PBEsol predicts that La2YIrO7 (Ama2) has a volume of 13.6 Å³/atom.
PET-MAD-S 1.6 (machine-learned potential) gives ordered AlAs$_{0.125}$P$_{0.375}$Sb$_{0.5}$ (R$\bar{3}$m, No. 166) a volume of 19.9 Å³/atom.
HSE06 gives ordered KTa$_{0.5}$Nb$_{0.5}$O$_3$ (Imm2, No. 44) a volume of 12.8 Å³/atom.
r²SCAN predicts that CdZn$_2$P$_2$ (C2/m, No. 12) has a volume of 18.2 Å³/atom.